Calculated properties

Calculations on a neutral In-on-Ag antisite in SrAg4In8 (C2/m) (26-atom cell) with DFT (PBEsol) yield a density of states within about 0.4 eV of the Fermi energy of 0.344 states/eV per atom.
With DFT (PBEsol), we obtain for Sr2PbB3P3O15 (C2) (remark: doubtful) a me* of 2.16 m₀.